First-principles data

We ran LC-ωPBE-D3(BJ)/SMD//B3LYP-D4 on aqueous OH⁻ attack on the Si-H bond in SiH(CH₃)₂-H as a cluster model of hydrogen-rich SiC or SiCO (explicit solvation by 3 further H2O, 1 mol dm⁻³ etchant, by an associative mechanism) (remark: this method missed its lab check; in ωB97M-V/SMD it lies below a neighboring minimum, so is no barrier from that side) and found that its free energy of the H-transfer transition state TS3 relative to the isolated reactants at 25 °C is 43.1 kJ/mol.
We ran PBE0-D3(BJ)/SMD//B3LYP-D4 on the aqueous cleavage of the Si-Ge bond of Si(GeH3)(OH)2-GeH3 (a cluster model of SiGe) by water (6 further explicit waters, in pure water, associative path) (remark: this method missed its lab check; in ωB97M-V/SMD it lies below a neighboring minimum, so is no barrier from that side) and found that its free energy of the H-transfer transition state TS3 relative to the isolated reactants at 25 °C is 31.4 kJ/mol.
We ran PBE0-D3(BJ)/SMD//B3LYP-D4 on the water-mediated cleavage of the Si(OH)₂-O Si-O bond in ring Si(OH)₂O(SiH₂O) (strained-SiO₂ cluster model), in water (associative route in pure H₂O, 3 explicit waters in addition to the reactants) (remark: this method missed its lab check; no saddle was found, so a constrained structure stands in for it) and found that its relative Gibbs energy of TS3 (Si-O scission, 25 °C, separated reactants = 0) is 26.3 kJ/mol.
When HF + H₃PO₄ attack on the B-O bond of the borosilicate glass cluster BF₂-OSi(OH)₃, aqueous phase (3 additional explicit water molecules, 1 M preassociated etchant, associative pathway) is calculated with PBE0-D3(BJ)/SMD//B3LYP-D4 (remark: this method missed its lab check; no saddle was found, so a constrained structure stands in for it), the relative Gibbs energy of TS3 (B-O scission, 25 °C, separated reactants = 0) is 39.8 kJ/mol.
We ran PBE0-D3(BJ)/SMD//B3LYP-D4 on aqueous hydrolysis, with H₃PO₄ assisting, of the Si-O bond joining Si(OH)₃ and OSi(CH₃)₃ in a silylated-oxide or low-k-film cluster model (explicit solvation by 3 further H2O, 1 mol dm⁻³ etchant, by an associative mechanism) (remark: this method missed its lab check; in ωB97M-V/SMD it lies below a neighboring minimum, so is no barrier from that side) and found that its relative Gibbs energy of TS3 (Si-O scission, 25 °C, separated reactants = 0) is 81.7 kJ/mol.
When the breaking of the In-As bond in a cluster model of InAs, In(OH)₂(H₂O)-AsH₂, on reaction with HF in the aqueous phase (plus 3 explicit H2O, etchant conc. 1 M, route beginning with attachment of the incoming group to the metal) is calculated with LC-ωPBE-D3(BJ)/SMD//B3LYP-D4 (remark: this method missed its lab check; in ωB97M-V/SMD it lies below a neighboring minimum, so is no barrier from that side; includes the metal's uptake of water; the metal may hold too few waters), the relative Gibbs energy of TS3 (In-As scission, 25 °C, separated reactants = 0) is 10.1 kJ/mol.
We ran ωB97M-V/C-PCM//B3LYP-D4 on the aqueous reaction between HF and Si(OH)₃-CH₂SiH₃ (a cluster analogue of SiC or SiCO) that breaks the Si–C linkage (6 extra explicit H2O, [etchant] = 1 M, dissociative mechanism) (remark: this method missed its lab check; no saddle was found, so a constrained structure stands in for it) and found that its Gibbs free energy of the third transition state (Si–F bond formation with 2 H transfers) relative to the separated reactants at 25 °C is 152.6 kJ/mol.
We ran PBE0-D3(BJ)/SMD//B3LYP-D4 on the splitting of HfF₃-OHf(OH)₃ (HfO₂ model cluster) at the Hf–O bond by H₂O₂ (its O–O bond remaining unbroken) under aqueous conditions (plus 3 explicit H2O, etchant conc. 1 M, route beginning with attachment of the incoming group to the metal) (remark: this method missed its lab check; in ωB97M-V/SMD it lies below a neighboring minimum, so is no barrier from that side; includes the metal's uptake of water; the metal may hold too few waters; forms with a further bridge, which can be much lower, were left out) and found that its free energy of the H-transfer transition state TS3 relative to the isolated reactants at 25 °C is -108.1 kJ/mol.
When the aqueous cleavage of the Si-O bond of Si(OSi(OH)3)F2-OSi(OH)3 (a cluster model of SiO2) by HF2⁻ (explicit solvation by 3 further H2O, 1 mol dm⁻³ etchant, by an associative mechanism) is calculated with PBE0-D3(BJ)/SMD//B3LYP-D4 (remark: this method missed its lab check; in ωB97M-V/SMD it lies below a neighboring minimum, so is no barrier from that side), the free energy of the H-transfer transition state TS3 relative to the isolated reactants at 25 °C is 1.0 kJ/mol.
We ran r2SCAN-D4/SMD//B3LYP-D4 on the wet-etch step in which aqueous H₃O⁺ hydrolyzes the Si-C bond of a Si(OH)₃-CH₂Si(OH)₃ cluster representing SiC or SiCO (3 extra explicit H2O, [etchant] = 1 M, dissociative mechanism) (remark: this method missed its lab check; no saddle was found, so a constrained structure stands in for it; probably too high, as the hydronium must stay beside the bond) and found that its Gibbs free energy change from the separate reactants to transition state 3 (forming the Si–O bond and transferring H) at 25 °C is 137.5 kJ/mol.